DFT results

At the vdW-DF-cx level, SnTiS3Se [P3m1, #156] (pressurized to 6 GPa) shows an average DOS within approximately ±0.2 eV of the Fermi level of 0.441 states/eV per atom. According to PBE, FeSi2 [P6/mmm, #191] (remark: doubtful) has an average DOS within approximately ±0.2 eV of the Fermi level of 1.042 states/eV per atom, an average Fermi velocity of 2.755 10⁵ m/s and an E − E(P4/mmm) of 733.8 meV per atom. At the r²SCAN level, D03-ordered Fe3Al shows an average DOS within approximately ±0.2 eV of the Fermi level of 0.953 states/eV per atom, an average Fermi velocity of 3.033 10⁵ m/s, a spin polarization ratio near the Fermi energy of -64.80 % and a largest atomic spin magnetic moment of 2.606 μB. In the lab, it shows an ordered moment of 1.46 μB (D03, for Fe, 298 K, A site, neutron diffraction). According to revTPSS, B20 NiSi [P213, #198] has an average DOS within approximately ±0.2 eV of the Fermi level of 0.329 states/eV per atom.